With PBEsol, we obtain for wurtzite BeO (P63mc) a me* of 0.59 mₑ.
With PBEsol, we obtain for ilmenite-type MgGeO3 (R-3) (at 4 GPa) a me* of 0.34 mₑ.
With MS2, we obtain for ZnMgO2 (P4/mmm) (-1.2% biaxial strain parallel to (001)) a me* of 0.24 mₑ.
With LDA (VWN), we obtain for LiBaAs (P-6m2) (at 1.5 GPa) a me* of 0.12 mₑ.
Calculations on AlB2N2P (I-4m2) (-2.4% strain applied along the [100] axis) with r²SCAN yield a me* of 0.34 mₑ.
With r²SCAN, we obtain for delafossite copper indium oxide a me* of 0.51 mₑ.
With PBE, we obtain for O3-ScNaO2 (-1% biaxial strain parallel to (0001)) a me* of 1.11 mₑ.
With SCAN, we obtain for InScN2 (P4/mmm) (P = 6 GPa) (remark: doubtful) a me* of 0.38 mₑ.
Calculations on Ca4Te3S (Pm-3m) with PBEsol yield a me* of 0.34 mₑ.
With PBE, we obtain for β-carborundum (-2.4% strain applied along the [110] axis) a me* of 0.29 mₑ. Experimentally, unstrained SiC (3C, F-43m) has an electron mass of 0.32 m_e (conductivity).
With PBE+D3(BJ), we obtain for wurtzite aluminium nitride (+1% biaxial strain parallel to (10-10)) a me* of 0.31 mₑ.
Calculations on cubic zinc telluride (P = 1.5 GPa) with GLLB-SC yield a me* of 0.11 mₑ. Experimentally, ZnTe (F-43m) at ambient pressure has an electron mass of 0.116 m_e (magneto-optical).